Calculated properties

We ran DFT-LDA on ordered LaZn0.5Hg0.5HfAs3 (Pm) (remark: doubtful: it includes the strain energy of another functional's geometry) and found that its E_mix (ref. LaZnHfAs3 and LaHgHfAs3, both P21/m) is 11.26 meV per atom.